First-principles data

Calculations on Ca26MgO27 (No. 225) (temperature: 300, doping: 20) with scattering in proportion to the density of states in r²SCAN yield an n-type Seebeck coefficient S (n = 10²⁰ cm⁻³, T = 300 K, scattering rate ∝ DOS) of -115 μV/K and a thermoelectric power for 10²⁰ holes/cm³ at 300 K in the DOS scattering model of 208 μV/K.